Crystal; Symmetry; Method; net spin moment [μB per atom]
monoclinic Ga₂Fe₂Mn₆VTi₆Si; C2/m; r²SCAN; 0.0
monoclinic TaSn₂YN₄; C2/m; r2SCAN+rVV10; 0.0
tetragonal Ni₅N; I4/m; r²SCAN; 0.0
GaSi5; R-3m; r²SCAN; 0.0